Calculated properties

gaseous Ti(NMe2)3(SMe), name: tris(dimethylamido)(methanethiolato)titanium / binary-encounter-Bethe (BEB) theory on Hartree-Fock orbitals with an ωB97M-V threshold (remark: not checked against measurements) / total electron-impact ionization cross section at 50 eV: 31.2 Å² / total electron-impact ionization cross section at 70 eV: 33.1 Å² / total electron-impact ionization cross section at 100 eV: 32.2 Å² / total electron-impact ionization cross section at 200 eV: 25.6 Å² / total electron-impact ionization cross section at 500 eV: 15.0 Å² / total electron-impact ionization cross section at 1000 eV: 9.09 Å²
gaseous Si(SiH3), name: (silyl)silicon / binary-encounter-Bethe (BEB) theory on G0W0 levels//ωB97X-D3(BJ) (remark: not checked against measurements) / total electron-impact ionization cross section at 50 eV: 9.44 Å² / total electron-impact ionization cross section at 70 eV: 9.11 Å² / total electron-impact ionization cross section at 100 eV: 8.19 Å² / total electron-impact ionization cross section at 200 eV: 5.80 Å² / total electron-impact ionization cross section at 500 eV: 3.12 Å² / total electron-impact ionization cross section at 1000 eV: 1.83 Å²
gaseous VHEt3, name: triethylhydridovanadium / binary-encounter-Bethe (BEB) theory on Hartree-Fock orbitals with an ωB97M-V threshold (remark: not checked against measurements) / total electron-impact ionization cross section at 50 eV: 19.6 Å² / total electron-impact ionization cross section at 70 eV: 20.8 Å² / total electron-impact ionization cross section at 100 eV: 20.4 Å² / total electron-impact ionization cross section at 200 eV: 16.2 Å² / total electron-impact ionization cross section at 500 eV: 9.58 Å² / total electron-impact ionization cross section at 1000 eV: 5.82 Å²
gaseous VMe, name: methylvanadium / binary-encounter-Bethe (BEB) theory on G0W0 levels//ωB97X-D3(BJ) (remark: not checked against measurements) / total electron-impact ionization cross section at 50 eV: 8.75 Å² / total electron-impact ionization cross section at 70 eV: 8.96 Å² / total electron-impact ionization cross section at 100 eV: 8.59 Å² / total electron-impact ionization cross section at 200 eV: 6.82 Å² / total electron-impact ionization cross section at 500 eV: 4.06 Å² / total electron-impact ionization cross section at 1000 eV: 2.48 Å²